Formula  System  Method  Remark  Substrate workfunction (WF) before SAM deposition [eV]
bare Ir(111)  ordered monolayer of the phosphonic acid C6H7O3P (R-PO(OH)2 → RPO3* + H2, R = phenyl), 5.24 molecules per nm², 2 per cell  optB88-vdW on rev-vdW-DF2 geometries  not checked against measurements; noisy by about 0.05 eV  5.77